Calculated properties

r²SCAN on r²SCAN+rVV10 geometries run on clean (111) surface of palladium, surface Pd atom (bonded to 9 Pd, and to O of the adsorbate; level with the adsorbate-free surface's top heavy atom; one of 3 alike) beside reacted H2O2 (split into 2 × OH (on Pd)), adsorbed at an areal density of 0.95/nm² (remark: other products may be lower) finished: Bader charge of Pd (ground state) = 0.19 e, Bader charge of Pd (with the core hole, counting its charge) = 0.31 e, range of the initial-state Pd 3d5/2 shifts over the like atoms (highest less lowest) = 0.23 eV